formula  space group  system  method  result
As4 Ga1 In3  R3m  -  DFT (PBE)  cell volume per atom 28.2 Å3/atom
β-elemental tin  I4_1/amd  -2.4% uniaxial strain along [110]  DFT (PBE)  softest optical mode frequency at q = 0 (negative if unstable) 44.57 cm-1
AuCu3Sn4  P2/m  +1% biaxial strain in the (001) plane  DFT (PBEsol)  density of states within about 0.2 eV of the Fermi energy 0.328 states/eV per atom; direction-averaged in-plane stress σ_ip (positive for tension) 1.004 GPa
Re1 S2 Se2 W1  R3m  -  PBE+D3(BJ)  density of states within about 0.2 eV of the Fermi energy 0.485 states/eV per atom